With RPBE//rev-vdW-DF2, we obtain for the elementary step RuO₄* → RuO₃* + O* on H-covered Ru(0001) with 11.8 preadsorbed H atoms per nm² (lateral cell area: 1.02 nm²) a transition-state energy relative to the gas-phase reactant of -1.34 eV.

Calculations on the elementary step MoOCl₄* → MoCl₄* + O* on Cl-covered Mo(110) with 5.3 preadsorbed Cl atoms per nm² (lateral cell area: 1.12 nm²) with r²SCAN+rVV10//rev-vdW-DF2 (remark: the same calculation in rev-vdW-DF2 missed its lab check on clean surfaces' barriers; the saddle has no imaginary mode on a rigid slab; the layer rearranges into a higher form than its reference, and a lower one may exist; the barrier may be too low, as DFT didn't follow the whole path) yield a transition-state energy relative to the gas-phase reactant of -4.70 eV and a change in transition-state energy from the clean surface, with both energies relative to the gas of 1.91 eV.